Task: estimate the HSE06+D3 result for KSbI4 [C2/m].
Answer: calculated smallest valence-to-conduction band separation at the same k-point 2.22 eV, calculated SOC-corrected band gap 1.74 eV, crystallographic density D_x 4.60 g/cm^3 and energy above the lowest-energy combination of other phases 36 meV atom⁻¹

Task: estimate the HSE result for Na4HgP2 [R-3m].
Answer: calculated smallest valence-to-conduction band separation at the same k-point 1.82 eV

Q: What does HSE give for SrAlGeH [P3m1]?
A: The calculated smallest valence-to-conduction band separation at the same k-point is 1.78 eV.

Task: estimate the HSE result for CdIBr [Pmmn].
Answer: calculated smallest valence-to-conduction band separation at the same k-point 3.03 eV

Task: estimate the HSE result for beta-mercury(II) chromate.
Answer: calculated smallest valence-to-conduction band separation at the same k-point 2.73 eV

Task: estimate the HSE result for (CF4)(ClF) [R3m].
Answer: calculated smallest valence-to-conduction band separation at the same k-point 5.13 eV

Task: estimate the HSE result for LaBiNb2O8 [C2].
Answer: calculated smallest valence-to-conduction band separation at the same k-point 4.77 eV

Experimentally, Mg2Si (Fm-3m) has a smallest direct gap of 2.1 eV (fluorite, Γ15 to Γ1 transition, from optical spectra).
Task: estimate the HSE result for antifluorite dimagnesium silicide.
Answer: calculated smallest valence-to-conduction band separation at the same k-point 2.54 eV